Simulation summary

* tin vanadium selenide SnVSe2 [P63/mmc, no. 194]: DFT-r2SCAN states at Fermi level with spin-orbit coupling 0.42 per eV per atom
* barium magnesium rhenium nitride Ba2MgRe2N6 [R-3m, no. 166]: DFT-HSE06 calculated least direct gap 2.89 eV, calculated band gap with spin-orbit coupling 2.52 eV, calculated least direct gap with spin-orbit coupling 2.87 eV